crystal  space group  case  method  remark  result
NbCo4Al5  P4/mmm  -  GGA-PBEsol  -  compression modulus 183 GPa
Ta2Mo  Cmcm, No. 63  -  MACE-MPA-0 (machine-learned potential)  -  atomic volume 17.2 Å^3/atom
Ga4BAs5  R3m, No. 160  uniaxial strain ε = +0.5% along [11-20]  PBE0  -  calculated direct gap E_g,dir 1.266 eV; E_strain 0.217 meV atom⁻¹; uniaxial stress (+ tensile, − compressive) 0.662 GPa
TiW  P4/nmm, No. 129  -  GGA-PBEsol  -  density of electronic states g(E) within roughly 0.2 eV on either side of the Fermi level 1.450 states/eV per atom; average Fermi velocity 3.275 10⁵ m/s; direction-averaged ω_p 5.849 eV; in-plane Drude plasma frequency 6.275 eV; Drude ħω_p (c-axis component) 4.886 eV; ρ × λ (directional average) 5.866 10⁻¹⁶ Ω m²
Ga2Al2PSb3  R3m  -  r2SCAN meta-GGA  -  lattice parameter a 4.242 angstrom; c 41.54 angstrom; D_calc 4.537 g/cm^3; average nearest-neighbor distance 2.550 angstrom
NiAg3  C2/m, No. 12  -  r2SCAN meta-GGA  -  net magnetic moment μ 0.12 μB/atom
Li2PtSn  F-43m, No. 216  -  r2SCAN+SOC  -  atomic volume 15.6 Å^3/atom
Ca2BiTaO6  R-3, No. 148  -  r2SCAN meta-GGA  -  directionally averaged hole effective mass (harmonic mean) 0.575 m0
Ga3AlP2As2  Fmm2, No. 42  shear strain of +3.6% between the [010] and [001] directions  r2SCAN meta-GGA  without LO-TO splitting  highest phonon wavenumber at q = 0 (without LO–TO splitting) 423 cm-1
GeSiC2  R3m, No. 160  uniaxial [0001] strain of +1%, laterally clamped  HSE06 hybrid DFT  -  calculated direct gap E_g,dir 2.919 eV
Sr3CaAg6In2  Pm  -  r2SCAN meta-GGA  -  mean separation ⟨d⟩ between strontium and its 16 closest neighbors 3.608 angstrom; mean separation ⟨d⟩ between calcium and its 16 closest neighbors 3.567 angstrom
Cd3Zn2SeTe4  R3m, No. 160  -  PET-OMat-S (machine-learned potential)  -  atomic volume 32.3 Å^3/atom
Ti2GeN  R-3m  -  vdW-DF3-opt2  -  formation energy per atom -1.28 eV per atom
NbMoSe3Te  P3m1  -  optB88-vdW  without LO-TO splitting  highest phonon wavenumber at q = 0 (without LO–TO splitting) 293 cm-1
CuSiO3  Pmma, No. 51  uniaxial strain ε = -1.5% along [010]  r2SCAN+D3(BJ)  not the ground state  largest local magnetic moment (spin contribution) 0.721 Bohr magnetons; E_strain 2.924 meV atom⁻¹; uniaxial stress (+ tensile, − compressive) -5.559 GPa
ZrAl2  P6/mmm, No. 191  uniaxial strain ε = -4.5% along [1-100]  WC  -  density of electronic states g(E) within roughly 0.2 eV on either side of the Fermi level 0.373 states/eV per atom; average Fermi velocity 6.417 10⁵ m/s